DFT results

An Y–Zn defect pair (YAl–ZnAl) in sapphire (Al2O3) (charge 0, spin 1/2, about C1 symmetry, nucleus: Al with 6 O at 1.82 to 1.98 Å, 1.98 Å from the atom with the most spin) was studied in r²SCAN on HSE06 geometries, where its quadrupole coupling constant CQ(²⁷Al) equals -3.77 MHz and its atomic spin population (Voronoi partitioning) equals -0.006 electrons.
A Mg–Zr defect pair (MgAl–ZrAl) in AlN (charge -1, spin 1/2, about Cs symmetry, nucleus: Al with 4 N at 1.84 to 1.90 Å, 3.25 Å from the atom with the most spin, mean of 2 alike) was studied in DD-PBE0 on HSE06 geometries, where its quadrupole coupling constant CQ(²⁷Al) equals 2.90 MHz and its atomic spin population (Voronoi partitioning) equals 0.007 electrons.